Calculated properties

Formula  Symmetry  Method  Result
Sr2Cu3O4Cl2  I4/mmm  r²SCAN+U  Vzz at the Sr nucleus 0.57 ×10²¹ V/m²; electric field gradient asymmetry η at the strontium nucleus 0.02; magnitude of the Sr quadrupole coupling constant 4.20 MHz; maximum strontium nuclear quadrupole resonance (NQR) frequency 0.699 MHz; Vzz at the O nucleus 7.54 ×10²¹ V/m²; electric field gradient asymmetry η at the oxygen nucleus 0.75
tetragonal gold chloride AuCl  I41/amd  r²SCAN+rVV10  Vzz at the Cl nucleus -19.2 ×10²¹ V/m²; electric field gradient asymmetry η at the chlorine nucleus 0.22; magnitude of the Cl quadrupole coupling constant 37.9 MHz; maximum chlorine nuclear quadrupole resonance (NQR) frequency 19.1 MHz